First-principles data

We ran ωB97X-D3(BJ) on gaseous TaHCl3⁻ (triplet, anion of: trichlorohydridotantalum) and found that its Hirshfeld charge on Ta is 0.22 e, its Hirshfeld charge on H is -0.20 e, its Hirshfeld net atomic charge on each chlorine is -0.34 e, its Hirshfeld spin density on Ta is 1.66, its Hirshfeld spin density on H is 0.04 and its Hirshfeld spin population on each Cl atom is 0.10.

We ran HSE06 hybrid DFT on hydrogen interstitial (H_i) in a-In-Ga-Zn-O with In:Ga:Zn = 10:1:1 (average over samples) (remark: a learned potential made the glass; the activation energy is too high, to judge by measurements) and found that its minimax barrier for long-range diffusion starting at the lowest-energy site, charge state +1 is 1.54 eV.

When the EI fragmentation AsO(OH)₂ + e⁻ → [OH]⁺ + AsO(OH) + 2e⁻ (gas phase) is calculated with ωB97M-V//ωB97X-D3(BJ) (remark: not checked against measurements), the thermodynamic energy threshold E_thr at 0 K is 14.47 eV.

We ran r2SCAN with HSE06 band edges on substitutional Ge on the Be site in wurtzite beryllium oxide (remark: an unsure finite-size correction; a charge may not be stable; the host's gap may be too narrow) and found that its (+1/+2) charge transition level above the VBM is 5.01 eV, its (+1/+2) charge transition level below the CBM is 4.55 eV, its (-3/-2) charge transition level above the VBM is 8.40 eV and its (-3/-2) charge transition level below the CBM is 1.17 eV.

When the reactant complex of the gas-phase reaction MoF6 + cyclo[NHSiH2NHSiH2] → Mo(cyclo[NSiH2NHSiH2])F5 + HF (singlet; second reactant: a molecular model of a silazane ring of two Si; surface modeled: silicon nitride) is calculated with ωB97X-D3(BJ) (remark: a structure keeps a stray imaginary mode), the S_rel (298 K, 1 bar, separated reactants as zero) is -170.3 J/(mol K).

We ran ωB97M-V without VV10//ωB97X-D3(BJ) on gaseous ScCl3(PH3) (name: trichloro(phosphine)scandium) (remark: not checked against measurements) and found that its electronic contribution to the mean static polarizability is 15.4 Å^3.

We ran a collision-limit estimate on PBE0-D3(BJ) on the gas-phase reaction TaCl5(NHMe2) → TaCl5 + HNMe2 (remark: not checked against measurements) and found that its upper-bound log10 k(p→∞) at 200 °C, with k in s⁻¹ is 5.5, its upper-bound log10 k(p→∞) at 300 °C, with k in s⁻¹ is 7.7 and its upper-bound log10 k(p→∞) at 400 °C, with k in s⁻¹ is 9.3.

When a Zn atom (bonded to 4 O; 3.80 Å from the defect) at an O vacancy (charge +2; the missing O was bonded to 3 In; nearest metals In at 2.2 Å, In at 2.5 Å, Ga at 2.7 Å, Zn at 2.7 Å and Zn at 2.8 Å) in amorphous oxide with a metal composition of In:Ga:Zn = 2:1:1 is calculated with HSE06 on r2SCAN geometries (remark: such values missed their lab check; a learned potential made the glass; includes a lasting rearrangement of the glass), the ⁶⁷Zn quadrupole coupling C_Q (eQV_zz/h) is 19.3 MHz.

When a stack of monoclinic HfO2(010) between Mo(110) electrodes is calculated with LAK (remark: one small model of the interface), the number of electrons gained by the electrode per unit interface area from Bader analysis is -1.82 per nm².

When an O atom (bonded to 3 In and 1 Zn; 2.88 Å from the defect) at an O vacancy (charge +2; the missing O was bonded to 1 In, 1 Ga and 1 Zn; nearest metals In at 2.6 Å, Zn at 2.7 Å, Zn at 2.8 Å, Ga at 2.9 Å and In at 3.1 Å) in a-InGaZnO₄ (cooling rate 270 K/ps) is calculated with r2SCAN meta-GGA (remark: such values missed their lab check; a learned potential made the glass; includes a lasting rearrangement of the glass), the ¹⁷O NMR quadrupolar coupling parameter C_Q is 1.98 MHz and the electric field gradient asymmetry parameter is 0.25.

When C atom adsorbed on Ru(0001) at an O precoverage of 9.8 nm⁻² (1.02 nm² surface supercell) is calculated with rev-vdW-DF2, the smallest bond length between C of the adsorbate and Ru of the surface is 1.85 Å.

We ran ωB97M-V//ωB97X-D3(BJ) on the gas-phase fragmentation of precursor ion [CHFClI]⁻ (a loose complex) to product ion [CHFI]⁻ by neutral loss of Cl (remark: not checked against measurements) and found that its D(0 K) is 3.20 eV.